Computed values

Ba₁₆Rh₃Au₅ (Cm); r2SCAN meta-GGA; DOS at E_F 0.63 per eV per atom
Sc₅Pd₄Si₆ (Immm); r2SCAN meta-GGA; DOS at E_F 0.30 per eV per atom
Zr₆FeSe₂ (P6̄2m); r2SCAN meta-GGA; DOS at E_F 0.54 per eV per atom
ordered Ba₂.₅Sr₀.₅Pd₂ (C2/m); r2SCAN meta-GGA; DOS at E_F 0.46 per eV per atom
ordered Ba₀.₂Sr₀.₈NbO₃ (P4/mmm); r2SCAN meta-GGA; DOS at E_F 0.24 per eV per atom
half-Heusler lanthanum platinum bismuthide; r2SCAN+rVV10; DOS at E_F 0.005 per eV per atom
Sr₂Pd₆InP (Pmmn); r2SCAN meta-GGA; DOS at E_F 0.37 per eV per atom
CaLa₁₂Ni₆ (Im3̄); r2SCAN meta-GGA; DOS at E_F 1.33 per eV per atom
Ti₂Ni₂Ga (Immm); r2SCAN meta-GGA; DOS at E_F 0.83 per eV per atom
FeNi (Pmma); r2SCAN meta-GGA; DOS at E_F 0.51 per eV per atom
LaAgAl₂Si (I4mm); r2SCAN meta-GGA; DOS at E_F 0.35 per eV per atom
CoIr₅Ga₆ (Cmmm); r2SCAN meta-GGA; DOS at E_F 0.24 per eV per atom